formula	system	functional	remark	result
amorphous InZnO_x (In/Zn = 1/3)	Zn atom (bonded to 5 O; 3.91 Å from the defect) at an O vacancy holding one H (charge -1; as H on metal; the missing O was bonded to 2 In and 2 Zn; nearest metals Zn at 2.1 Å, In at 2.2 Å, In at 2.3 Å, Zn at 2.8 Å and Zn at 3.0 Å)	r2SCAN	such values missed their lab check; a learned potential made the glass; it may ionize in a larger cell; metals trap two of the electrons, and in HSE06 such forms are almost never as stable as charge +1	nuclear quadrupole coupling constant C_Q of ⁶⁷Zn -26.6 MHz; electric-field-gradient (EFG) asymmetry η 0.37
amorphous GaZnO_x (Ga/Zn = 1/5)	Zn atom (bonded to 4 O; 3.87 Å from the defect) at an O vacancy holding one H (charge -1; as H on metal; the missing O was bonded to 5 Zn; nearest metals Zn at 2.0 Å, Zn at 2.0 Å, Zn at 2.2 Å, Zn at 2.4 Å and Zn at 2.5 Å)	LAK on r2SCAN geometries	such values missed their lab check; a learned potential made the glass; it may ionize in a larger cell; metals trap two of the electrons, and in HSE06 such forms are almost never as stable as charge +1	nuclear quadrupole coupling constant C_Q of ⁶⁷Zn -12.0 MHz
amorphous InZnO_x (In/Zn = 1/2)	Zn atom (bonded to 4 O; 3.40 Å from the defect) at an O vacancy holding one H (charge -1; as H on metal; the missing O was bonded to 3 In and 1 Zn; nearest metals In at 2.2 Å, In at 2.2 Å, Zn at 2.3 Å, In at 2.3 Å and In at 3.1 Å)	LAK on r2SCAN geometries	such values missed their lab check; a learned potential made the glass; it may ionize in a larger cell; metals trap two of the electrons, and in HSE06 such forms are almost never as stable as charge +1; the sign means little, as η is near 1	nuclear quadrupole coupling constant C_Q of ⁶⁷Zn -16.4 MHz
amorphous GaZnO_x (Ga/Zn = 1/2)	Zn atom (bonded to 4 O; to 5 O without the defect; 3.36 Å from the defect) at an O vacancy holding one H (charge -1; as H on metal; the missing O was bonded to 4 Zn; nearest metals Zn at 1.8 Å, Zn at 1.8 Å, Zn at 2.0 Å, Zn at 2.2 Å and Ga at 3.1 Å)	LAK on r2SCAN geometries	such values missed their lab check; a learned potential made the glass; it may ionize in a larger cell; metals trap two of the electrons, and in HSE06 such forms are almost never as stable as charge +1	nuclear quadrupole coupling constant C_Q of ⁶⁷Zn 41.0 MHz
amorphous In-Zn oxide (In:Zn = 1:5)	Zn atom (bonded to 3 O; to 4 O without the defect; 2.43 Å from the defect) at interstitial H (charge -1; as a hydroxyl; nearest metals Zn at 2.4 Å, Zn at 2.4 Å, Zn at 2.4 Å, Zn at 2.6 Å and Zn at 2.7 Å)	LAK on r2SCAN geometries	such values missed their lab check; a learned potential made the glass; metals trap two of the electrons, and in HSE06 such forms are almost never as stable as charge +1; includes a lasting rearrangement of the glass	nuclear quadrupole coupling constant C_Q of ⁶⁷Zn 24.2 MHz